Simulation summary

formula	space group	system	functional	volume [Å³ per atom]
Sr2RuTiO6	P4/mmm	-	MACE-MPA-0 (machine-learned potential)	12
barium lead niobium oxide (BaPbNb₂O₆)	P4mm	+1% biaxial strain in the (001) plane	CHGNet 0.3.0 (machine-learned potential)	14